DFT results

crystal & system & theory & remark & disproportionation energy U_eff for 2 D^q → D^(q+1) + D^(q−1), q = 0 [eV] & disproportionation energy U_eff for 2 D^q → D^(q+1) + D^(q−1), q = -1 [eV] \\
\hline
interstitial O near the interface of SiO2 on the polar faces of 4H-SiC & 0.6 Å into the amorphous SiO2 from interface 2, the C face, (000-1), of 4H-SiC against SiO2, bonded to 1 C + 2 Si at charge +2, bonded to 2 Si at charge -2 & HSE & one site in one model; this method missed its lab check & 4.06 & -0.42 \\